DFT results

We ran CCSD(T)//ωB97X-D3(BJ) on the reaction Mo(NH₂)(g) + e⁻ → Mo⁻(g) + NH₂(g) (remark: not checked against measurements; a structure keeps a stray imaginary mode) and found that its 0 K thermochemical threshold energy is 1.99 eV. When the gas-phase dissociative ionization e⁻ + PH2Me → PHMe⁺ + H + 2 e⁻ is calculated with ωB97M-V//ωB97X-D3(BJ) (remark: not checked against measurements), the 0 K thermochemical threshold energy is 11.99 eV. We ran B2GP-PLYP-D3(BJ)//ωB97X-D3(BJ) on the gas-phase dissociative electron attachment e⁻ + tBu-amd → (CH3)3CNCNC(CH3)3 + CH3⁻ (parent molecule: the neutral radical of the N,N'-di-tert-butylacetamidinato ligand) (remark: not checked against measurements) and found that its 0 K thermochemical threshold energy is 0.40 eV. When the Ru(CO)⁻ + N₂⁺ ion-pair channel of gas-phase Ru(CO)(N₂) under electron impact is calculated with ωB97M-V//ωB97X-D3(BJ) (remark: not checked against measurements; unsure, as CCSD(T) disagrees), the 0 K thermochemical threshold energy is 15.80 eV.